Relaxed structures from a DFT study of Na on Zn's site at the threading edge (a-type) dislocation in ZnO (P63mc)

They can include metastable forms and reference structures, such as a clean host or a free molecule. Learned potentials proposed many of the starting structures, and made any amorphous part.

The defect in the dipole's cell (NaO340Zn339, net moment 1 μB), relaxed in r2SCAN:
680
Lattice="27.3351 0 0 1.646 28.0585 -0.0001 0 0 10.4225" pbc="T T T"
Zn 19.676 25.487 0.005
O 8.889 8.981 1.94
O 3.172 9.056 1.936
O 6.044 9.301 1.894
O 1.485 11.839 1.948
O 4.488 12.078 1.934
O 7.611 12.054 1.934
O 18.173 14.158 1.943
O 21.23 14.157 1.942
O 19.697 16.957 1.926
O 16.722 17.177 1.94
O 22.672 17.172 1.938
O 21.061 19.949 1.866
O 18.325 19.951 1.865
O 17.689 22.873 1.921
O 21.677 22.861 1.919
O 16.346 0.196 1.985
O 19.715 0.172 1.984
O 12.932 0.344 1.983
O 23.136 0.27 1.98
O 26.584 0.43 1.981
O 9.503 0.545 1.988
O 2.693 0.61 1.988
O 6.097 0.658 1.992
O 18.037 2.895 1.979
O 21.408 2.907 1.979
O 14.666 2.963 1.981
O 24.819 3.01 1.979
O 11.254 3.126 1.984
O 0.93 3.186 1.985
O 4.389 3.416 2.002
O 7.81 3.368 1.998
O 19.722 5.63 1.973
O 16.393 5.662 1.974
O 23.061 5.673 1.973
O 13.048 5.769 1.976
O 26.439 5.799 1.975
O 2.539 6.032 1.985
O 9.645 5.973 1.981
O 6.113 6.35 2.015
O 14.958 8.548 1.965
O 18.121 8.451 1.965
O 21.309 8.454 1.964
O 24.476 8.559 1.963
O 11.861 8.726 1.962
O 27.57 8.757 1.959
O 19.707 11.284 1.956
O 16.614 11.357 1.958
O 22.8 11.361 1.956
O 13.573 11.554 1.959
O 25.839 11.57 1.956
O 10.582 11.793 1.952
O 15.16 14.376 1.952
O 24.243 14.382 1.95
O 12.167 14.618 1.958
O 27.234 14.644 1.955
O 9.157 14.834 1.953
O 2.927 14.856 1.952
O 6.048 14.921 1.952
O 13.748 17.446 1.959
O 25.646 17.456 1.956
O 1.353 17.645 1.96
O 10.719 17.631 1.962
O 4.471 17.739 1.961
O 7.614 17.734 1.962
O 15.444 20.263 1.962
O 23.937 20.257 1.959
O 12.382 20.41 1.963
O 27.012 20.409 1.96
O 2.839 20.509 1.965
O 6.041 20.544 1.966
O 9.235 20.509 1.966
O 14.377 23.036 1.974
O 24.999 23.008 1.972
O 11.034 23.193 1.974
O 28.365 23.172 1.971
O 4.375 23.261 1.974
O 7.706 23.269 1.975
O 19.677 25.47 2.002
O 16.244 25.635 1.987
O 23.116 25.599 1.985
O 12.822 25.816 1.981
O 26.556 25.751 1.977
O 2.65 25.913 1.98
O 6.044 25.986 1.982
O 9.424 25.954 1.983
Zn 19.692 18.793 2.537
Na 19.683 21.775 2.48
Zn 16.338 2.076 2.598
Zn 19.722 2.05 2.598
Zn 23.136 2.147 2.598
Zn 12.924 2.224 2.599
Zn 26.579 2.311 2.599
Zn 9.485 2.434 2.602
Zn 2.703 2.499 2.604
Zn 6.09 2.547 2.609
Zn 14.699 4.836 2.599
Zn 18.05 4.766 2.599
Zn 21.399 4.78 2.598
Zn 24.775 4.882 2.598
Zn 11.31 4.999 2.6
Zn 0.86 5.056 2.602
Zn 7.85 5.243 2.62
Zn 4.349 5.297 2.62
Zn 16.512 7.524 2.603
Zn 19.716 7.494 2.602
Zn 22.922 7.535 2.601
Zn 13.351 7.617 2.602
Zn 26.088 7.64 2.601
Zn 1.823 7.801 2.601
Zn 10.273 7.764 2.601
Zn 7.34 8.016 2.608
Zn 18.138 10.306 2.601
Zn 21.278 10.309 2.6
Zn 15.028 10.402 2.601
Zn 24.39 10.412 2.599
Zn 11.988 10.58 2.597
Zn 27.431 10.609 2.595
Zn 8.996 10.825 2.585
Zn 3.074 10.895 2.588
Zn 6.043 11.104 2.579
Zn 19.702 13.13 2.594
Zn 16.596 13.203 2.595
Zn 22.81 13.207 2.593
Zn 13.576 13.406 2.595
Zn 25.833 13.422 2.592
Zn 10.58 13.643 2.592
Zn 1.49 13.686 2.593
Zn 4.508 13.909 2.597
Zn 7.575 13.886 2.596
Zn 18.138 15.992 2.58
Zn 21.255 15.991 2.579
Zn 15.142 16.223 2.593
Zn 24.257 16.228 2.591
Zn 12.164 16.472 2.597
Zn 27.237 16.496 2.596
Zn 2.943 16.702 2.601
Zn 9.132 16.68 2.601
Zn 6.041 16.767 2.602
Zn 16.814 19.024 2.574
Zn 22.571 19.017 2.573
Zn 13.858 19.302 2.595
Zn 25.531 19.31 2.592
Zn 1.287 19.501 2.597
Zn 10.779 19.487 2.599
Zn 4.449 19.596 2.599
Zn 7.628 19.591 2.6
Zn 16.055 22.074 2.571
Zn 23.311 22.063 2.568
Zn 12.678 22.261 2.588
Zn 26.711 22.26 2.585
Zn 2.72 22.373 2.592
Zn 6.042 22.41 2.596
Zn 9.355 22.372 2.594
Zn 17.918 24.672 2.581
Zn 21.43 24.657 2.58
Zn 14.495 24.907 2.585
Zn 24.867 24.877 2.583
Zn 28.305 25.045 2.591
Zn 4.362 25.133 2.597
Zn 7.726 25.14 2.599
Zn 11.093 25.066 2.595
Zn 19.67 27.365 2.592
Zn 16.251 27.507 2.599
Zn 23.093 27.468 2.598
Zn 26.54 27.63 2.595
Zn 12.82 27.698 2.597
Zn 2.655 27.795 2.597
Zn 9.422 27.835 2.602
Zn 6.051 27.866 2.603
Zn 4.704 8.128 2.655
O 7.359 7.963 4.543
O 8.995 10.819 4.548
O 3.081 10.875 4.546
O 6.041 11.088 4.524
O 18.134 15.982 4.534
O 21.26 15.98 4.533
O 19.692 18.757 4.477
O 16.851 19.041 4.538
O 22.535 19.034 4.535
O 16.336 2.092 4.588
O 19.724 2.067 4.587
O 12.926 2.234 4.59
O 23.133 2.16 4.586
O 26.577 2.332 4.588
O 9.485 2.443 4.596
O 2.701 2.508 4.597
O 6.09 2.55 4.602
O 14.701 4.849 4.582
O 18.051 4.779 4.581
O 21.398 4.795 4.579
O 24.771 4.897 4.58
O 11.312 5.009 4.586
O 0.858 5.071 4.587
O 7.841 5.245 4.605
O 4.35 5.284 4.61
O 16.514 7.528 4.57
O 19.716 7.5 4.57
O 22.921 7.541 4.568
O 13.356 7.617 4.567
O 26.086 7.643 4.565
O 1.821 7.795 4.559
O 10.281 7.756 4.561
O 4.7 7.993 4.559
O 18.136 10.305 4.565
O 21.279 10.308 4.564
O 15.024 10.397 4.565
O 24.395 10.408 4.563
O 11.985 10.572 4.564
O 27.435 10.602 4.561
O 19.702 13.125 4.555
O 16.589 13.197 4.557
O 22.817 13.201 4.556
O 13.57 13.4 4.563
O 25.839 13.417 4.56
O 10.572 13.634 4.56
O 1.5 13.674 4.558
O 4.513 13.896 4.552
O 7.568 13.874 4.552
O 15.153 16.226 4.559
O 24.247 16.231 4.556
O 12.165 16.464 4.567
O 27.236 16.487 4.565
O 2.945 16.693 4.565
O 9.13 16.671 4.566
O 6.04 16.759 4.565
O 13.879 19.292 4.567
O 25.51 19.301 4.564
O 1.277 19.494 4.571
O 10.789 19.479 4.573
O 4.446 19.593 4.573
O 7.631 19.586 4.573
O 23.264 22.046 4.602
O 16.101 22.056 4.603
O 12.698 22.258 4.586
O 26.69 22.259 4.584
O 2.713 22.377 4.581
O 6.042 22.414 4.581
O 9.362 22.374 4.582
O 21.395 24.646 4.599
O 17.952 24.66 4.6
O 14.501 24.914 4.585
O 24.86 24.888 4.582
O 4.361 25.146 4.585
O 11.096 25.075 4.586
O 28.301 25.059 4.584
O 7.727 25.151 4.586
O 19.67 27.388 4.591
O 16.257 27.501 4.596
O 23.086 27.464 4.594
O 26.538 27.649 4.587
O 12.821 27.71 4.591
O 2.653 27.812 4.589
O 9.422 27.846 4.592
O 6.05 27.879 4.592
O 19.681 21.68 4.902
Zn 6.089 6.382 5.134
Zn 16.345 0.206 5.205
Zn 19.714 0.183 5.205
Zn 12.941 0.346 5.203
Zn 23.125 0.276 5.202
Zn 26.579 0.449 5.202
Zn 2.691 0.621 5.205
Zn 9.507 0.554 5.204
Zn 6.098 0.663 5.207
Zn 18.036 2.905 5.203
Zn 21.407 2.92 5.201
Zn 14.665 2.975 5.201
Zn 24.815 3.024 5.199
Zn 11.255 3.136 5.2
Zn 0.929 3.201 5.2
Zn 4.391 3.407 5.204
Zn 7.809 3.371 5.201
Zn 19.721 5.634 5.198
Zn 16.392 5.665 5.197
Zn 23.062 5.678 5.194
Zn 13.041 5.771 5.188
Zn 26.444 5.803 5.184
Zn 2.556 6.04 5.168
Zn 9.627 5.977 5.17
Zn 18.122 8.447 5.203
Zn 21.309 8.45 5.202
Zn 14.96 8.539 5.202
Zn 24.475 8.551 5.199
Zn 11.866 8.714 5.2
Zn 27.568 8.746 5.198
Zn 3.184 9.039 5.192
Zn 8.894 8.973 5.19
Zn 6.047 9.28 5.162
Zn 16.61 11.348 5.204
Zn 19.707 11.277 5.204
Zn 22.805 11.352 5.203
Zn 13.569 11.544 5.201
Zn 25.843 11.562 5.199
Zn 1.492 11.825 5.195
Zn 10.58 11.781 5.197
Zn 7.606 12.04 5.191
Zn 4.493 12.064 5.192
Zn 18.169 14.15 5.2
Zn 21.235 14.149 5.2
Zn 15.156 14.373 5.198
Zn 24.248 14.379 5.197
Zn 12.158 14.607 5.201
Zn 27.244 14.632 5.199
Zn 2.934 14.846 5.202
Zn 9.149 14.824 5.203
Zn 6.048 14.914 5.203
Zn 19.698 16.954 5.158
Zn 16.74 17.196 5.185
Zn 22.656 17.191 5.184
Zn 13.75 17.439 5.206
Zn 25.646 17.449 5.204
Zn 1.355 17.64 5.209
Zn 10.717 17.625 5.21
Zn 4.471 17.738 5.209
Zn 7.612 17.731 5.21
Zn 18.387 20.016 5.234
Zn 20.999 20.007 5.236
Zn 15.466 20.265 5.196
Zn 23.917 20.26 5.195
Zn 12.396 20.412 5.212
Zn 26.998 20.414 5.209
Zn 2.833 20.515 5.21
Zn 9.241 20.513 5.211
Zn 6.04 20.55 5.21
Zn 14.44 23.041 5.204
Zn 24.936 23.017 5.203
Zn 11.056 23.203 5.207
Zn 28.344 23.187 5.205
Zn 4.37 23.274 5.207
Zn 7.711 23.28 5.207
Zn 19.676 25.491 5.194
Zn 16.277 25.603 5.197
Zn 23.08 25.568 5.196
Zn 12.837 25.823 5.202
Zn 26.54 25.765 5.201
Zn 2.644 25.929 5.204
Zn 6.043 25.999 5.206
Zn 9.43 25.964 5.205
Zn 17.923 22.788 5.258
Zn 21.439 22.777 5.257
O 3.171 9.056 7.147
O 6.044 9.301 7.106
O 4.488 12.078 7.146
O 7.612 12.054 7.145
O 19.697 16.941 7.105
O 16.738 17.194 7.147
O 22.657 17.188 7.144
O 16.344 0.194 7.196
O 19.716 0.169 7.195
O 12.94 0.331 7.196
O 23.128 0.256 7.193
O 26.58 0.425 7.193
O 9.506 0.54 7.199
O 2.692 0.608 7.2
O 6.098 0.656 7.203
O 18.037 2.892 7.191
O 21.408 2.905 7.19
O 14.665 2.962 7.192
O 24.816 3.004 7.191
O 11.257 3.121 7.196
O 0.929 3.183 7.197
O 4.389 3.415 7.214
O 7.811 3.365 7.209
O 19.722 5.628 7.185
O 16.393 5.661 7.186
O 23.061 5.672 7.184
O 13.048 5.769 7.187
O 26.438 5.797 7.186
O 2.539 6.032 7.196
O 9.647 5.971 7.193
O 6.114 6.349 7.226
O 14.958 8.548 7.176
O 18.121 8.451 7.176
O 21.309 8.454 7.175
O 24.476 8.559 7.174
O 11.861 8.727 7.174
O 27.569 8.757 7.171
O 8.889 8.981 7.152
O 19.707 11.284 7.167
O 16.614 11.358 7.169
O 22.8 11.361 7.167
O 13.574 11.557 7.171
O 25.838 11.573 7.168
O 1.485 11.84 7.159
O 10.583 11.793 7.163
O 18.173 14.158 7.156
O 21.23 14.157 7.155
O 15.164 14.384 7.165
O 24.239 14.389 7.163
O 12.168 14.62 7.169
O 27.233 14.646 7.166
O 9.158 14.835 7.165
O 2.927 14.857 7.164
O 6.049 14.922 7.163
O 13.753 17.451 7.172
O 25.642 17.46 7.17
O 1.351 17.646 7.172
O 10.721 17.633 7.174
O 4.471 17.74 7.173
O 7.614 17.735 7.173
O 18.36 20.046 7.167
O 21.028 20.04 7.165
O 15.449 20.265 7.155
O 23.933 20.258 7.153
O 12.388 20.412 7.176
O 27.006 20.411 7.173
O 2.837 20.51 7.176
O 6.041 20.544 7.178
O 9.238 20.51 7.177
O 17.899 22.79 7.245
O 21.463 22.778 7.245
O 14.429 23.028 7.187
O 24.946 23.001 7.185
O 11.052 23.19 7.188
O 28.349 23.168 7.185
O 4.371 23.259 7.186
O 7.71 23.267 7.187
O 19.677 25.492 7.19
O 16.272 25.597 7.191
O 23.086 25.559 7.19
O 26.544 25.742 7.189
O 12.834 25.807 7.193
O 2.646 25.909 7.191
O 6.044 25.984 7.194
O 9.429 25.95 7.194
Zn 19.692 18.746 7.745
Zn 19.684 21.663 7.701
Zn 19.725 2.049 7.81
Zn 16.336 2.074 7.81
Zn 23.133 2.137 7.809
Zn 12.927 2.215 7.81
Zn 26.577 2.307 7.81
Zn 9.486 2.43 7.813
Zn 2.703 2.497 7.815
Zn 6.09 2.546 7.82
Zn 14.699 4.835 7.81
Zn 18.05 4.764 7.81
Zn 21.4 4.778 7.81
Zn 24.773 4.878 7.809
Zn 11.311 4.995 7.811
Zn 0.86 5.055 7.813
Zn 7.851 5.242 7.831
Zn 4.349 5.297 7.831
Zn 16.512 7.523 7.814
Zn 19.716 7.494 7.813
Zn 22.923 7.534 7.812
Zn 13.351 7.616 7.814
Zn 26.088 7.639 7.812
Zn 1.822 7.801 7.812
Zn 10.274 7.763 7.812
Zn 7.34 8.016 7.82
Zn 18.138 10.306 7.812
Zn 21.278 10.309 7.811
Zn 15.028 10.402 7.812
Zn 24.39 10.413 7.81
Zn 11.989 10.582 7.808
Zn 27.429 10.61 7.805
Zn 8.997 10.825 7.796
Zn 3.073 10.895 7.799
Zn 6.043 11.105 7.79
Zn 19.702 13.129 7.805
Zn 16.595 13.204 7.806
Zn 22.811 13.207 7.804
Zn 13.579 13.411 7.805
Zn 25.83 13.427 7.803
Zn 10.582 13.645 7.803
Zn 1.489 13.688 7.804
Zn 4.508 13.91 7.808
Zn 7.575 13.886 7.807
Zn 18.141 15.993 7.793
Zn 21.252 15.991 7.793
Zn 15.156 16.235 7.801
Zn 24.245 16.239 7.799
Zn 12.169 16.475 7.808
Zn 27.232 16.499 7.807
Zn 2.941 16.703 7.812
Zn 9.134 16.681 7.812
Zn 6.041 16.768 7.813
Zn 16.825 19.039 7.787
Zn 22.561 19.03 7.785
Zn 13.871 19.309 7.809
Zn 25.518 19.317 7.807
Zn 1.281 19.504 7.808
Zn 10.785 19.49 7.81
Zn 4.447 19.598 7.81
Zn 7.63 19.592 7.811
Zn 16.111 22.048 7.763
Zn 23.255 22.036 7.761
Zn 12.708 22.261 7.792
Zn 26.68 22.259 7.788
Zn 2.711 22.373 7.801
Zn 6.042 22.41 7.806
Zn 9.365 22.372 7.803
Zn 17.956 24.674 7.798
Zn 21.391 24.661 7.799
Zn 14.507 24.9 7.801
Zn 24.854 24.87 7.8
Zn 28.299 25.043 7.803
Zn 4.361 25.132 7.808
Zn 7.728 25.139 7.81
Zn 11.099 25.063 7.806
Zn 19.67 27.374 7.81
Zn 23.086 27.443 7.804
Zn 16.258 27.483 7.804
Zn 26.537 27.623 7.806
Zn 12.823 27.692 7.807
Zn 2.653 27.792 7.808
Zn 9.423 27.832 7.813
Zn 6.051 27.864 7.814
Zn 4.703 8.13 7.867
O 6.041 11.087 9.735
O 18.137 15.981 9.749
O 21.257 15.98 9.749
O 19.692 18.725 9.681
O 16.825 19.032 9.744
O 22.563 19.024 9.741
O 16.335 2.092 9.8
O 19.725 2.067 9.798
O 12.926 2.235 9.8
O 23.133 2.162 9.796
O 26.577 2.332 9.798
O 9.485 2.444 9.807
O 2.701 2.509 9.808
O 6.09 2.55 9.812
O 14.701 4.849 9.793
O 18.051 4.778 9.791
O 21.399 4.795 9.791
O 24.771 4.898 9.791
O 11.312 5.009 9.797
O 0.858 5.071 9.798
O 7.841 5.245 9.816
O 4.35 5.284 9.821
O 16.514 7.527 9.781
O 19.716 7.5 9.781
O 22.921 7.54 9.779
O 13.355 7.617 9.779
O 26.086 7.643 9.776
O 1.821 7.795 9.77
O 10.281 7.756 9.772
O 4.7 7.993 9.77
O 7.359 7.962 9.754
O 18.135 10.304 9.776
O 21.279 10.308 9.775
O 15.023 10.396 9.776
O 24.395 10.408 9.774
O 11.985 10.571 9.775
O 27.435 10.601 9.771
O 8.995 10.818 9.759
O 3.081 10.875 9.757
O 19.701 13.123 9.766
O 16.587 13.195 9.768
O 22.818 13.199 9.767
O 13.569 13.399 9.773
O 25.84 13.416 9.771
O 10.572 13.634 9.771
O 1.501 13.674 9.769
O 4.513 13.895 9.763
O 7.568 13.873 9.763
O 15.154 16.224 9.767
O 24.247 16.229 9.765
O 12.164 16.462 9.778
O 27.238 16.486 9.776
O 2.945 16.692 9.776
O 9.129 16.671 9.777
O 6.04 16.759 9.776
O 13.873 19.293 9.783
O 25.518 19.302 9.781
O 1.281 19.494 9.783
O 10.785 19.479 9.785
O 4.447 19.593 9.784
O 7.63 19.586 9.784
O 19.683 21.662 9.82
O 16.064 22.041 9.773
O 23.3 22.031 9.771
O 12.692 22.259 9.789
O 26.696 22.261 9.787
O 2.715 22.378 9.79
O 6.042 22.415 9.791
O 9.359 22.374 9.791
O 17.95 24.688 9.799
O 21.395 24.673 9.8
O 14.502 24.916 9.798
O 24.859 24.89 9.796
O 4.361 25.147 9.796
O 11.096 25.077 9.796
O 28.301 25.061 9.794
O 7.727 25.152 9.797
O 19.67 27.386 9.809
O 16.255 27.504 9.8
O 23.088 27.466 9.798
O 26.539 27.65 9.796
O 12.821 27.711 9.801
O 2.653 27.813 9.8
O 9.422 27.847 9.803
O 6.05 27.88 9.803
Zn 6.089 6.382 10.345
Zn 16.342 0.206 10.416
Zn 19.717 0.182 10.415
Zn 12.941 0.348 10.413
Zn 23.125 0.277 10.411
Zn 26.579 0.45 10.413
Zn 2.691 0.622 10.416
Zn 9.507 0.555 10.415
Zn 6.098 0.663 10.418
Zn 18.036 2.904 10.414
Zn 21.407 2.92 10.412
Zn 14.665 2.975 10.413
Zn 24.815 3.024 10.409
Zn 11.255 3.136 10.41
Zn 0.929 3.201 10.411
Zn 4.391 3.408 10.415
Zn 7.809 3.371 10.412
Zn 19.721 5.634 10.409
Zn 16.392 5.665 10.408
Zn 23.062 5.678 10.405
Zn 13.041 5.771 10.399
Zn 26.445 5.803 10.395
Zn 2.556 6.04 10.379
Zn 9.627 5.977 10.381
Zn 18.122 8.446 10.413
Zn 21.309 8.449 10.412
Zn 14.96 8.539 10.413
Zn 24.475 8.55 10.41
Zn 11.866 8.714 10.411
Zn 27.568 8.746 10.409
Zn 3.184 9.039 10.404
Zn 8.894 8.973 10.401
Zn 6.047 9.28 10.374
Zn 16.609 11.347 10.415
Zn 19.707 11.275 10.416
Zn 22.805 11.351 10.414
Zn 13.569 11.543 10.412
Zn 25.844 11.561 10.41
Zn 1.492 11.825 10.406
Zn 10.58 11.781 10.408
Zn 7.606 12.039 10.402
Zn 4.493 12.064 10.403
Zn 18.167 14.147 10.409
Zn 21.236 14.146 10.409
Zn 15.154 14.372 10.408
Zn 24.249 14.378 10.406
Zn 12.157 14.606 10.412
Zn 27.244 14.631 10.41
Zn 2.935 14.846 10.413
Zn 9.149 14.823 10.413
Zn 6.048 14.914 10.414
Zn 19.697 16.944 10.403
Zn 16.739 17.193 10.4
Zn 22.657 17.187 10.399
Zn 13.749 17.437 10.413
Zn 25.646 17.447 10.411
Zn 1.355 17.64 10.418
Zn 10.716 17.625 10.42
Zn 4.472 17.738 10.42
Zn 7.612 17.731 10.42
Zn 18.387 20.006 10.379
Zn 21.002 19.992 10.382
Zn 15.461 20.262 10.419
Zn 23.924 20.257 10.417
Zn 12.39 20.415 10.419
Zn 27.004 20.418 10.417
Zn 2.835 20.517 10.42
Zn 9.239 20.514 10.421
Zn 6.04 20.551 10.421
Zn 17.847 22.805 10.417
Zn 21.51 22.79 10.416
Zn 14.43 23.04 10.413
Zn 24.945 23.017 10.412
Zn 11.053 23.204 10.414
Zn 28.346 23.188 10.413
Zn 4.37 23.275 10.416
Zn 7.71 23.28 10.417
Zn 16.275 25.611 10.42
Zn 23.081 25.576 10.42
Zn 12.836 25.824 10.414
Zn 26.541 25.767 10.412
Zn 2.644 25.931 10.415
Zn 6.043 26 10.417
Zn 9.43 25.965 10.416
